crystal  system  method  remark  smallest-magnitude principal value of the ⁶⁹Ga hyperfine tensor [MHz]  ⁶⁹Ga principal hyperfine coupling constant (second largest in magnitude) [MHz]  largest-magnitude principal value of the ⁶⁹Ga hyperfine tensor [MHz]
hexagonal gallium mononitride  Al–B complex (Al_Ga–B_Ga), charge +1, spin 1/2, about Cs symmetry, nucleus: Ga with 4 N at 1.93 to 2.05 Å, 5.23 Å from the atom with the most spin, mean of 2 alike  HSE06  the isotropic part lacks core polarization  -4.95  -7.82  -7.85